{"compound": "Al6 Sr5", "space_group": "P-6m2", "system": "neutral Sr vacancy (V_Sr) (16-fold site), periodic cell with 33 atoms", "method": "r2SCAN+SOC", "D(E) averaged from about 0.4 eV below to about 0.4 eV above EF [states/eV per atom]": 0.610}
{"compound": "TiNbMoS6", "system": "sheet", "method": "LDA (VWN)", "remark": "doubtful: the average over energy may be far from the value at the Fermi level itself, and can even change the other way", "D(E) averaged from about 0.4 eV below to about 0.4 eV above EF [states/eV per atom]": 0.644}
{"compound": "Mo2 Pt1 Ti3", "space_group": "P4/mmm", "system": "neutral Ti vacancy (V_Ti) (next to 4 Mo, 4 Pt and 6 Ti), periodic cell with 24 atoms", "method": "r2SCAN+D3(BJ)-ATM", "D(E) averaged from about 0.4 eV below to about 0.4 eV above EF [states/eV per atom]": 1.005}
{"compound": "Ti2Pd3", "space_group": "C2/m", "system": "In substituting for Ti, 1 in 12", "method": "optB88-vdW", "D(E) averaged from about 0.4 eV below to about 0.4 eV above EF [states/eV per atom]": 0.814}
{"compound": "Cu6 Mg4 Pd1 Pt1", "space_group": "R-3m", "method": "BEEF-vdW", "D(E) averaged from about 0.4 eV below to about 0.4 eV above EF [states/eV per atom]": 0.319}
{"compound": "Hf1 Nb1 Te4", "space_group": "P-3m1", "method": "rMS-RPBEl", "D(E) averaged from about 0.4 eV below to about 0.4 eV above EF [states/eV per atom]": 0.462}
{"compound": "Al3 Au1 La2 Zn4", "space_group": "P-4m2", "system": "neutral Au antisite on the Zn site (Au_Zn) (site 1 of 3), periodic cell with 30 atoms", "method": "DFT (r2SCAN)", "D(E) averaged from about 0.4 eV below to about 0.4 eV above EF [states/eV per atom]": 0.487}
{"compound": "Al4 La1 Pd2 Si1", "space_group": "P4/nmm", "system": "substitutional Li impurity at the Pd site (Li_Pd) (5-fold site), 1/8 substitution", "method": "hybrid DFT (HSE06)", "D(E) averaged from about 0.4 eV below to about 0.4 eV above EF [states/eV per atom]": 0.284}
{"compound": "Ag1 La2 Ni1 Zn1", "space_group": "P21/m", "system": "substitutional Li impurity at the Ag site (Li_Ag), 25% Li-doped", "method": "DFT (PBEsol)", "D(E) averaged from about 0.4 eV below to about 0.4 eV above EF [states/eV per atom]": 0.798}
{"compound": "Ba1 Pt2 Zn2", "space_group": "I4/mmm", "method": "r2SCAN+SOC", "D(E) averaged from about 0.4 eV below to about 0.4 eV above EF [states/eV per atom]": 0.369}
{"compound": "Ge1 Hf1 Pt1", "space_group": "P31m", "system": "substitutional Pd impurity at the Pt site (Pd_Pt), 1/9 substitution", "method": "DFT (r2SCAN)", "D(E) averaged from about 0.4 eV below to about 0.4 eV above EF [states/eV per atom]": 0.355}
{"compound": "Pd6 Sc1 Ti1", "space_group": "P4/mmm", "system": "neutral Pd antisite on the Ti site (Pd_Ti), periodic cell with 32 atoms", "method": "hybrid DFT (HSE06)", "remark": "doubtful", "D(E) averaged from about 0.4 eV below to about 0.4 eV above EF [states/eV per atom]": 0.484}
{"compound": "Ca1 La1 Mg2", "space_group": "Fm-3m", "system": "substitutional Ti impurity at the Ca site (Ti_Ca), 1/8 substitution", "method": "DFT (PBEsol)", "D(E) averaged from about 0.4 eV below to about 0.4 eV above EF [states/eV per atom]": 0.969, "electron spin polarization in an energy window around EF [%]": 1.34, "net μ_spin per cell [μB]": 1.776}
{"compound": "ordered Mg0.5Zn0.5Sc", "space_group": "P4mm", "system": "substitutional Ga impurity at the Zn site (Ga_Zn), 1/8 substitution", "method": "hybrid DFT (HSE06)", "D(E) averaged from about 0.4 eV below to about 0.4 eV above EF [states/eV per atom]": 0.634}
{"compound": "Ru1 Si2 V5", "space_group": "P-4m2", "system": "substitutional Al impurity at the Si site (Al_Si), 1/8 substitution", "method": "MS1", "D(E) averaged from about 0.4 eV below to about 0.4 eV above EF [states/eV per atom]": 0.583}
{"compound": "Na1 O6 Sr1 Ta2", "space_group": "Cmmm", "system": "neutral O vacancy (V_O) (site 1 of 3), periodic cell with 30 atoms", "method": "DFT (r2SCAN)", "D(E) averaged from about 0.4 eV below to about 0.4 eV above EF [states/eV per atom]": 0.204}
{"compound": "Ga1 Hf1 Ir2", "space_group": "Fmmm", "method": "hybrid DFT (HSE06)", "D(E) averaged from about 0.4 eV below to about 0.4 eV above EF [states/eV per atom]": 0.171, "Voigt–Reuss–Hill shear modulus [GPa]": 111.0, "VRH Young's modulus [GPa]": 288.4, "polycrystalline Poisson's ratio ν (Hill average)": 0.299, "aggregate compressional wave velocity VP [km s⁻¹]": 4.787, "polycrystalline transverse sound velocity [km s⁻¹]": 2.562}
{"compound": "Ge3 Zr5", "space_group": "P63/mcm", "system": "substitutional Sn impurity at the Ge site (Sn_Ge), 1/12 substitution", "method": "optB88-vdW", "D(E) averaged from about 0.4 eV below to about 0.4 eV above EF [states/eV per atom]": 0.560}
{"compound": "CaGa2Sn", "space_group": "Pnma", "method": "DFT (r2SCAN)", "D(E) averaged from about 0.4 eV below to about 0.4 eV above EF [states/eV per atom]": 0.232}
{"compound": "La2 Pd1 Rh3 Sn2", "space_group": "P3m1", "method": "OFR2", "D(E) averaged from about 0.4 eV below to about 0.4 eV above EF [states/eV per atom]": 0.594}
{"compound": "C3 Mo1 Si1 Ti1", "space_group": "P3m1", "method": "WC", "D(E) averaged from about 0.4 eV below to about 0.4 eV above EF [states/eV per atom]": 0.254}
{"compound": "Al3 Ba3 Ga2", "space_group": "P63/mmc", "system": "substitutional In impurity at the Ga site (In_Ga), 1/8 substitution", "method": "r2SCAN+SOC", "D(E) averaged from about 0.4 eV below to about 0.4 eV above EF [states/eV per atom]": 0.405}
{"compound": "Al2 C5 Hf2 Ti2", "space_group": "R-3m", "system": "substitutional O impurity at the C site (O_C) (5-fold site), 1/15 substitution", "method": "DFT (PBEsol)", "D(E) averaged from about 0.4 eV below to about 0.4 eV above EF [states/eV per atom]": 0.337}
{"compound": "Cu1 Ge2 Ir1 La1", "space_group": "I-4m2", "system": "substitutional Pd impurity at the Ir site (Pd_Ir), 1/5 substitution", "method": "vdW-DF-C09", "D(E) averaged from about 0.4 eV below to about 0.4 eV above EF [states/eV per atom]": 0.604}
{"compound": "Al6 Ni1 Ru3", "space_group": "Amm2", "system": "neutral Ru vacancy (V_Ru) (next to 9 Al, 4 Ni and 1 Ru), periodic cell with 30 atoms", "method": "DFT (PBEsol)", "D(E) averaged from about 0.4 eV below to about 0.4 eV above EF [states/eV per atom]": 0.307}
{"compound": "Al2 Ir3 Rh1 W2", "space_group": "I4mm", "method": "DFT (LDA)", "D(E) averaged from about 0.4 eV below to about 0.4 eV above EF [states/eV per atom]": 0.311, "ΔE_mix vs. P4/mmm WRh2Al and P4/mmm WIr2Al [meV per atom]": -4.015}
{"compound": "MgSc3S", "space_group": "Pm-3m", "system": "Fe substituting for Mg, 1 in 8", "method": "BLYP", "remark": "doubtful", "D(E) averaged from about 0.4 eV below to about 0.4 eV above EF [states/eV per atom]": 0.916}
{"compound": "Ir1 O4 Ti1", "space_group": "I41md", "method": "DFT (LDA)", "D(E) averaged from about 0.4 eV below to about 0.4 eV above EF [states/eV per atom]": 0.431}
{"compound": "As1 La1 O1 Rh1", "space_group": "P4/nmm", "system": "neutral Rh vacancy (V_Rh), periodic cell with 32 atoms", "method": "optB88-vdW", "D(E) averaged from about 0.4 eV below to about 0.4 eV above EF [states/eV per atom]": 0.391}
{"compound": "Ag7 Au2 Sn3", "space_group": "Amm2", "system": "substitutional Ga impurity at the Sn site (Ga_Sn) (next to 6 Ag and 6 Sn), 1/9 substitution", "method": "TM", "D(E) averaged from about 0.4 eV below to about 0.4 eV above EF [states/eV per atom]": 0.306}
{"compound": "Cu4 Ga1 Sn3 Sr2", "space_group": "P-4m2", "method": "r2SCAN+SOC", "D(E) averaged from about 0.4 eV below to about 0.4 eV above EF [states/eV per atom]": 0.406}
{"compound": "Cu1 P1 Sr1", "space_group": "P-6m2", "system": "substitutional La impurity at the Sr site (La_Sr), 1/8 substitution", "method": "vdW-DF2", "D(E) averaged from about 0.4 eV below to about 0.4 eV above EF [states/eV per atom]": 0.281}